ωB97M-V//ωB97X-D3(BJ) run on gas-phase reaction MoF6 + CH3CH2OH → Mo(CH3CH2O)F5 + HF (remark: this method missed its lab check on transition metals' reaction enthalpies) finished: enthalpy change from reactants to products at 298 K = -34.7 kJ/mol, Gibbs free energy of reaction at 100 °C and 1 bar = -33.4 kJ/mol, Gibbs free energy of reaction at 200 °C and 1 bar = -32.5 kJ/mol, Gibbs free energy of reaction at 300 °C and 1 bar = -31.7 kJ/mol, Gibbs free energy of reaction at 400 °C and 1 bar = -30.9 kJ/mol
r²SCAN run on monoclinic zirconium dioxide in P21/c, (N_O–Ga_Zr) defect complex, charge +2, on the O site with 3 Zr at 2.05 to 2.16 Å (remark: such values missed their lab check, which had only other elements) finished: Zr 3d binding energy shift relative to defect-free bulk in the initial-state approximation (single atom 2.7 Å from the defect centre) = 0.40 eV, Zr 3d binding energy shift relative to defect-free bulk in the initial-state approximation (single atom 3.4 Å from the defect centre) = 0.50 eV, Zr 3d binding-energy shift from the defect-free crystal in the initial-state approximation (average of 2 atoms 3.7 Å from the defect center) = 0.50 eV
HISS run on host oxygen atom close to the Si4O5N2/Si(001) interface, 0.6 Å into the Si from interface 2, total charge +1, reaction: H in a bond of the channel → H on the interface's O (remark: one path at one site in one model; an end point may not be fully relaxed; more than one step, with one saddle converged; the path dips below its end; not checked against measurements) finished: reverse activation energy = 1.68 eV
r²SCAN run on amorphous Ga-Zn oxide (Ga:Zn = 5:1), O atom (neighbours Ga at 1.80 Å (which has 4 O), Ga at 1.84 Å (3 O); 2.34 Å from the defect) at an O vacancy (charge 0; the missing O was bonded to 3 Ga; nearest metals Ga at 1.2 Å, Ga at 1.7 Å, Ga at 2.6 Å, Ga at 3.1 Å and Ga at 3.1 Å) (remark: not checked against measurements; a learned potential made the glass; includes a lasting rearrangement of the glass; with the core hole its sign may differ) finished: initial-state oxygen 1s core-electron binding energy minus its mean value in the film without defects = -0.55 eV, O 1s binding energy shift in the initial-state approximation, relative to the same atom without the defect = -0.62 eV
HSE run on bixbyite indium(III) oxide in Ia-3, (Mo_In–Al_In) defect complex, in its lowest form at each charge (remark: not checked against measurements) finished: minimum principal component of the elastic dipole tensor, charge state +3, Fermi level at the valence band maximum (positive for expansion) = -13.1 eV, elastic dipole P_mid (intermediate eigenvalue, positive for outward expansion of the crystal), charge +3, EF = VBM = -9.2 eV, largest principal value of the elastic dipole tensor in charge state +3 with the Fermi level at the VBM (positive for lattice expansion) = -7.4 eV
r2SCAN with HSE06 band edges run on ordered ZnSe0.25S0.75 in P-43m, Sb_Zn center, an ordered alloy (remark: the host's gap may be too narrow) finished: charge-state transition level (+2/+1) referenced to the VBM = 0.37 eV, charge-state transition level (+2/+1) under the CBM = 2.66 eV, charge-state transition level (+1/0) referenced to the VBM = 2.08 eV, charge-state transition level (+1/0) under the CBM = 0.96 eV, charge-state transition level (0/−1) referenced to the VBM = 2.71 eV, charge-state transition level (0/−1) under the CBM = 0.32 eV
rev-vdW-DF2 run on WOF4 adsorbed on Si-terminated tetragonal WSi2(112) precovered with 12.9 O per nm², 1.24 nm² cell (remark: the surface itself rearranges; it may split as it lands; may include a further rebuilding of the surface) finished: shortest adsorbate-to-substrate F–Si bond distance = 1.81 Å, maximum W–F bond distance in the adsorbate = 2.06 Å, length of the W–O bond in the adsorbed state = 1.69 Å
LAK with a full core hole on r2SCAN geometries run on In-Zn-O in the amorphous phase (In:Zn at. ratio 5:1), O atom (of a hydroxyl; neighbours Zn at 2.17 Å (which has 5 O), In at 2.19 Å (5 O), In at 2.34 Å (6 O); H at 0.969 Å; 0.97 Å from the defect) at interstitial H (charge +1; as a hydroxyl; nearest metals Zn at 2.5 Å, In at 2.6 Å, In at 2.6 Å, In at 3.0 Å and Zn at 3.2 Å) (remark: such values missed their lab check; a learned potential made the glass) finished: chemical shift of the O K absorption edge onset vs. the same atom with the defect absent = 1.58 eV, centre-of-gravity shift of the O K-edge absorption spectrum with respect to the same atom in the defect-free cell = 0.72 eV
r²SCAN run on amorphous 3:1:1 indium-gallium-zinc oxide, metal with the most spin at an O vacancy holding one H (charge 0; with one electron trapped on metals) (remark: not checked against measurements; a learned potential made the glass; this method's Ga and In couplings were 30 to 70% too small in two measured radicals; the isotropic part lacks core polarization; such forms are almost never the stable ones; most sites may ionize in a larger cell; some sites aren't minima in HSE06; some sites have a separate and much higher structure than the next lower charge's) finished: mean isotropic ⁶⁹Ga HFC over 4 sites where that is Ga = 2679 MHz, min. A_iso(⁶⁹Ga) of 4 sites where that is Ga = 1154 MHz, highest isotropic ⁶⁹Ga hyperfine coupling constant among 4 sites where that is Ga = 3606 MHz, site-to-site 1σ variation in the isotropic hyperfine coupling of ⁶⁹Ga over the 4 sites where that is Ga = 1132 MHz
r²SCAN run on corundum (aluminum oxide), Ta_Al center, net spin 1 μB at charge -3 and 0 μB at charge -4, in a metastable form at charge -3 (remark: one charge is never the lowest (negative U); an unsure charge correction; such values missed their lab check) finished: lattice relaxation energy in charge state -3, starting from the relaxed structure of charge state -4 = 1.16 eV, Huang–Rhys factor for lattice relaxation after the charge-state change -4 → -3, evaluated in charge state -3 = 23, energy of the effective phonon mode at charge -3, 1D configuration coordinate for the -3/-4 transition = 39 meV, lattice relaxation energy in charge state -4, starting from the relaxed structure of charge state -3 = 1.17 eV, Huang–Rhys factor for lattice relaxation after the charge-state change -3 → -4, evaluated in charge state -4 = 24, energy of the effective phonon mode at charge -4, 1D configuration coordinate for the -3/-4 transition = 39 meV
r²SCAN run on rhodium aluminide (RhAl) in Pm-3m, vacancy-assisted cobalt migration, on Al's site, paired with a vacancy of Al finished: net Bader charge of the Co atom in the transition state = 0.44 e, m_Co at the TS = 2.05 μB, transition-state relaxation volume = 0.8 Å^3, shortest Co-Rh interatomic distance at the saddle point = 2.35 Å
HSE run on baddeleyite-type hafnia, Ni_Hf center, charge -2, 2 unpaired electrons finished: 7th shortest Ni–O interatomic distance = 2.69 Å, spring constant along the line from nickel to the 7th closest oxygen atom = -0.8 eV/Å²
ωB97X-D3(BJ) run on the transition state of the gas-phase protolysis Ir(acac)(CO)2 + PH3 → Ir(PH2)(CO)2 + Hacac, singlet path; Hacac: acetylacetone (enol), acac: acetylacetonate finished: interatomic distance R(H-O) of the incipient bond = 1.26 Å, Mayer bond order (MBO) of the H–O bond being formed = 0.41
GGA-PBEsol run on Mg-doped polar orthorhombic Hf0.5Zr0.5O2 (Pca2₁) with Mg on 6.25% of cation sites and charge-compensating vacancies on 3.12% of O sites, (001) film at 0% biaxial strain, one quasi-random Hf15Zr15Mg2O62 cell, uniform polarization reversal with the polar and spacer layers swapping roles (remark: the same calculation in r2SCAN+rVV10 missed its lab check; real films switch at far lower fields) finished: Ec,int from the path's maximum slope, forward direction = 9.0 MV/cm, Ec,int from the path's maximum slope, backward direction = 3.6 MV/cm
HISS + one-dimensional multiphonon theory with HSE06 coupling run on germanium (Ge), (Al_Ge–Al_Ge) defect complex, net spin 1 μB at charge -1 and 0 μB at charge -2 (remark: the pair isn't bound at some charges; from an extrapolated curve; such values missed their lab check badly, and real capture can be far faster) finished: direct multiphonon hole capture cross-section at 300 K, charge state -2 = 3.1e-15 cm²
RPBE on rescaled r2SCAN geometries run on Nb3Al in Pm-3n, free-standing 0.72 nm thick (100) film, 5 atomic layers, both faces Al/Nb-terminated, 300 K, current along the more conductive in-plane <100> axis (remark: not checked against measurements; functionals differ widely on its moments) finished: ballistic conductance per unit width for a Fermi level shift of -0.2 eV = 7.11 G₀/nm, ballistic conductance per unit width for a Fermi level shift of -0.1 eV = 7.18 G₀/nm, ballistic conductance per unit width for a Fermi level shift of +0.1 eV = 3.57 G₀/nm, ballistic conductance per unit width for a Fermi level shift of +0.2 eV = 3.21 G₀/nm
rev-vdW-DF2 run on (101)-oriented alpha-cristobalite SiO2 with 4.9 Q3 Si-OH surface sites per nm², band of the Si-O stretch of OH bonded to Si (mixed with the motion of the slab's own bonds; 4 modes per cell) at the reacting site before the step Mg-O-H* + HfCl4 → Mg-O-HfCl3* + HCl (earlier: MgCp2 binds at O-H and loses Cp as CpH, then H2O replaces the grafted group's Cp with OH, releasing CpH), 1.6 nm² cell (remark: not checked against measurements; other bonds also changed, which the equation doesn't show) finished: IR band intensity per simulation cell (electric field along the surface normal) = 310 km/mol
HSE run on free-standing 2H-MoS2 ML with Co at one Mo site and an H atom adsorbed beside it (remark: such sites, shapes and spins missed their lab check) finished: distance from Co to the nearest S atom, charge state q = 0 = 2.19 Å, net Bader charge of Co in the 0 charge state = 0.59 e, distance from H to the nearest S atom, charge state q = 0 = 1.35 Å, vertical height of H above the outermost atomic layer of the monolayer, charge state 0 = 1.15 Å, net Bader charge of H in the 0 charge state = 0.01 e, spin magnetic moment per supercell, charge state -1 = 1 μB
r²SCAN run on Si₂Ge≡Ge• centre near the SiO2/relaxed Si0.75Ge0.25(001) interface, 0.9 Å into the Si0.75Ge0.25 from interface 1, total charge 0, reaction: Ge• + HCl → Ge-Cl + H (remark: one path at one site in one model; the released atom ends up bonded, not free; an end point may not be fully relaxed; the path dips below its start; not checked against measurements) finished: ΔEIS vs. DB⁰ + HCl(g) = 0.83 eV
ωB97X-D3(BJ) run on gaseous Ti(CH2Ph)Cl3⁻, doublet, anion of: (benzyl)trichlorotitanium finished: E_ZPE = 3.291 eV
r²SCAN run on structurally rearranged model of a-Si3N4 with F and NH species, one impact of a neutral 25 eV He atom, incident along the normal, aimed at a point 0.1 Å from the highest Si atom, on a line that passes 0.69 Å from F 0.6 Å above the top and 0.10 Å from Si 0.8 Å below the top, slab at 0 K, at the moment of the greatest force on the projectile (remark: not checked against measurements; one trajectory, not a mean; a learned potential made the glass) finished: potential energy V (zero for the slab at rest with the projectile far away) = 11.72 eV
rev-vdW-DF2 run on a-InGaZnO4 (6.9 OH/nm²), band of the bend of OH bonded to Ga (the lower in wavenumber of 2 such; one mode per cell) at the reacting site before the step O-H* + AlMe3 → O-AlMe2* + CH4, 1.2 nm² cell (remark: such values missed their lab check in r2SCAN+rVV10; one small patch, and a learned potential made the glass) finished: harmonic frequency = 825 cm^-1
RPBE on r2SCAN geometries run on vanadium nitride (VN) in P-6m2, vacancy-assisted platinum migration, on N's site, paired with a vacancy of N (remark: not checked against measurements; an upper bound; activation energies built on it missed their lab check) finished: 3D migration barrier = 3.46 eV, highest saddle-point energy for solute jumps, relative to the most stable solute–vacancy pair = 1.32 eV
LDA run on 0°-aligned CdCl2-on-SnSe2 heterobilayer in the AbC AbC registry, sites lettered from the bottom, anions in capitals, strained to a common lattice (remark: not checked against measurements) finished: perpendicular distance between facing atomic planes of neighbouring layers = 2.942 Å, out-of-plane potential difference (top minus bottom, in vacuum) = 109.5 mV, interlayer shear frequency ωS in the rigid-layer model = 15.7 cm^-1, rigid-layer breathing mode frequency = 29.0 cm^-1